compound & symmetry & system & functional & result \\
\hline
GaAlP$_{2}$ & R3m & - & SevenNet-l3i5+D3(BJ) (machine-learned potential) & volume 20.1 Å³/atom \\
orthorhombic MoO$_{3}$ & - & isolated sheet, 2 ML & vdW-DF-C09 & cleavage energy 0.47 J/m2 \\